the reaction MoF6* → MoF5* + F* on Mo(110) was studied in harmonic transition-state theory on RPBE//rev-vdW-DF2 (remark: the saddle is mainly another motion than the bond's breaking), where its base-10 logarithm of the per-site reverse rate constant in s⁻¹ at 300 °C and unit coverages equals -2.8 and its log10 of the probability of reaction per surface impingement from the gas at 300 °C equals 0.0.

the reaction SiHOH* → OH* + SiH* on Ru(0001) was studied in harmonic transition-state theory on RPBE//rev-vdW-DF2 (remark: the barrier may be far too high, as the path may not begin at the reactant's lowest pose), where its base-10 logarithm of the per-site reverse rate constant in s⁻¹ at 300 °C and unit coverages equals 8.4.

the reaction MoF4* → MoF3* + F* on Si-terminated hexagonal MoSi2(10-11) was studied in harmonic transition-state theory on rev-vdW-DF2 (remark: this method missed its lab check on barriers; the surface itself rearranges; a bond is so stretched that an adsorbate may be little more than its pieces), where its base-10 logarithm of the per-site reverse rate constant in s⁻¹ at 300 °C and unit coverages equals -0.9.